In5Al2As5P2 in R3m by PET-MAD-S 1.6 (machine-learned potential) -> shear modulus (Hill average) 29.50 GPa, Young's modulus (Hill average) 76.41 GPa, elastic constant C11 106.2 GPa, elastic constant C12 43.08 GPa, elastic constant C13 35.18 GPa, elastic constant C33 120.4 GPa
Ni2CuAl in P4/mmm by EAM (force field) (remark: doubtful: it relaxed to a cell whose proportions differ from the given one's by over 8%) -> shear modulus (Hill average) 31.83 GPa, Young's modulus (Hill average) 82.06 GPa, elastic constant C11 88.32 GPa, elastic constant C12 59.78 GPa, elastic constant C13 51.71 GPa, elastic constant C33 81.83 GPa
Zn2Pb2SeS3 in Pm by SevenNet-0 (machine-learned potential) -> shear modulus (Hill average) 11.24 GPa, Young's modulus (Hill average) 30.93 GPa, Poisson's ratio (Hill average) 0.377, longitudinal speed of sound in a polycrystal 3.108 km/s, transverse speed of sound in a polycrystal 1.383 km/s, elastic Debye temperature 158.0 K
Sn6Si3Ge in R3m by PET-OMAD-S (machine-learned potential) -> shear modulus (Hill average) 23.14 GPa, Young's modulus (Hill average) 60.35 GPa, elastic constant C11 86.41 GPa, elastic constant C12 35.00 GPa, elastic constant C13 31.02 GPa, elastic constant C33 95.75 GPa
Ti8Mo2NiPt in I4/mmm by EAM (force field) (remark: doubtful: the cell is unstable against strain in DFT) -> shear modulus (Hill average) 46.61 GPa, Young's modulus (Hill average) 125.8 GPa, Poisson's ratio (Hill average) 0.349, longitudinal speed of sound in a polycrystal 5.373 km/s, transverse speed of sound in a polycrystal 2.587 km/s, elastic Debye temperature 340.4 K
Fe3CoNi2 in P4/mmm by EAM (force field) -> shear modulus (Hill average) 48.64 GPa, Young's modulus (Hill average) 130.8 GPa, elastic constant C11 254.6 GPa, elastic constant C12 37.82 GPa, elastic constant C13 126.5 GPa, elastic constant C33 169.1 GPa
Ra2ZrTiO6 in Fm-3m by PBEsol -> shear modulus (Hill average) 103.3 GPa, Young's modulus (Hill average) 257.2 GPa, highest zone-centre vibration of the computed cell 734.2 cm⁻¹, Poisson's ratio (Hill average) 0.245, longitudinal speed of sound in a polycrystal 6.112 km/s, transverse speed of sound in a polycrystal 3.554 km/s
CsSrInCl6 in P312 by PET-MAD-S 1.6 (machine-learned potential) -> shear modulus (Hill average) 4.87 GPa, Young's modulus (Hill average) 13.13 GPa, elastic constant C11 25.58 GPa, elastic constant C12 16.34 GPa, elastic constant C13 10.05 GPa, elastic constant C33 14.45 GPa
CsLiSO4 in F-43m by AM05 -> shear modulus (Hill average) 19.07 GPa, Young's modulus (Hill average) 48.85 GPa, elastic constant C11 55.14 GPa, elastic constant C12 28.19 GPa, elastic constant C44 24.06 GPa
Ni3In2Bi in P-6m2 by SevenNet-0 (machine-learned potential) -> shear modulus (Hill average) 25.40 GPa, Young's modulus (Hill average) 70.68 GPa, elastic constant C11 147.7 GPa, elastic constant C12 98.77 GPa, elastic constant C13 84.66 GPa, elastic constant C33 147.1 GPa
double perovskite Ba2MgTeO6 by PBEsol -> shear modulus (Hill average) 79.99 GPa, Young's modulus (Hill average) 197.8 GPa, elastic constant C11 206.1 GPa, elastic constant C12 84.75 GPa, elastic constant C44 96.23 GPa, Poisson's ratio (Hill average) 0.237
Cs2RbGaF6 in R-3 by PBEsol -> shear modulus (Hill average) 13.87 GPa, Young's modulus (Hill average) 37.00 GPa, elastic constant C11 53.38 GPa, elastic constant C12 25.99 GPa, elastic constant C13 31.52 GPa
LaAg2Ga2 in I4/mmm by SevenNet-l3i5 (machine-learned potential) (remark: doubtful: it relaxed to a cell whose proportions differ from the given one's by over 8%) -> shear modulus (Hill average) 19.74 GPa, Young's modulus (Hill average) 54.25 GPa, elastic constant C11 87.96 GPa, elastic constant C12 58.57 GPa, elastic constant C13 65.82 GPa, elastic constant C33 93.95 GPa
BaAu2B2 in I4/mmm by MACE-MPA-0 (machine-learned potential) -> shear modulus (Hill average) 16.79 GPa, Young's modulus (Hill average) 45.17 GPa, elastic constant C11 98.89 GPa, elastic constant C12 9.22 GPa, elastic constant C13 35.04 GPa, elastic constant C33 82.64 GPa
Ca3Al2O6 in I4/mmm by MACE-MPA-0 (machine-learned potential) -> shear modulus (Hill average) 79.49 GPa, Young's modulus (Hill average) 200.4 GPa, elastic constant C11 213.1 GPa, elastic constant C12 151.6 GPa, elastic constant C13 64.38 GPa, elastic constant C33 269.9 GPa; vs expt.: Ca3Al2O6 (Pa-3): Young's modulus = 145 GPa
RbK4CuO2S in P4/mmm by PBEsol -> shear modulus (Hill average) 12.10 GPa, Young's modulus (Hill average) 31.60 GPa, elastic constant C11 50.34 GPa, elastic constant C12 8.78 GPa, elastic constant C13 15.64 GPa
K2AuP in Cmcm by PBEsol -> shear modulus (Hill average) 11.60 GPa, Young's modulus (Hill average) 30.13 GPa, Poisson's ratio (Hill average) 0.298, longitudinal speed of sound in a polycrystal 2.944 km/s, transverse speed of sound in a polycrystal 1.578 km/s
B4AsP3 in P-43m by PET-OMat-S (machine-learned potential) -> shear modulus (Hill average) 140.1 GPa, Young's modulus (Hill average) 316.2 GPa, highest zone-centre vibration of the computed cell 778.4 cm⁻¹, energy of mixing from BP and BAs in the F-43m structure 13.96 meV/atom, Poisson's ratio (Hill average) 0.128, Vickers hardness (empirical estimate) 21.16 GPa
Ga3VO7 in R3m by PET-OMat-S (machine-learned potential) -> shear modulus (Hill average) 49.83 GPa, Young's modulus (Hill average) 132.3 GPa, elastic constant C11 182.7 GPa, elastic constant C12 86.34 GPa, elastic constant C13 102.1 GPa, elastic constant C33 211.1 GPa
Be4Te3O in P-43m by GFN1-xTB (tight binding) -> shear modulus (Hill average) 52.46 GPa, Young's modulus (Hill average) 129.0 GPa, elastic constant C11 135.8 GPa, elastic constant C12 51.11 GPa, elastic constant C44 60.53 GPa, Poisson's ratio (Hill average) 0.229
cubic SrF2 by r2SCAN -> shear modulus (Hill average) 35.61 GPa, Young's modulus (Hill average) 92.28 GPa, elastic constant C11 127.8 GPa, elastic constant C12 49.03 GPa, elastic constant C44 33.30 GPa, Poisson's ratio (Hill average) 0.296; vs expt.: shear modulus = 35 GPa (cubic, 293 K, polycrystal average from single-crystal data), Young's modulus = 89 GPa, C11 = 124 GPa (cubic, single crystal, 298 K), C12 = 44 GPa (single crystal), C44 = 32.91 GPa (fluorite, single crystal, 77 K, ultrasonic), Poisson's ratio = 0.29 (cubic, polycrystal, 293 K)
TiSiO4 in I41md by MACE-MPA-0 (machine-learned potential) -> shear modulus (Hill average) 140.8 GPa, Young's modulus (Hill average) 354.3 GPa, elastic constant C11 465.9 GPa, elastic constant C12 33.36 GPa, elastic constant C13 173.9 GPa, elastic constant C33 565.5 GPa
RbSr2TaO5 in Immm by PBEsol -> shear modulus (Hill average) 53.89 GPa, Young's modulus (Hill average) 138.0 GPa, Poisson's ratio (Hill average) 0.280, longitudinal speed of sound in a polycrystal 5.388 km/s, transverse speed of sound in a polycrystal 2.977 km/s
Zr6CoSe2 in P-62m by MACE-MPA-0 (machine-learned potential) -> shear modulus (Hill average) 55.01 GPa, Young's modulus (Hill average) 146.3 GPa, elastic constant C11 200.0 GPa, elastic constant C12 108.7 GPa, elastic constant C13 111.4 GPa, elastic constant C33 226.6 GPa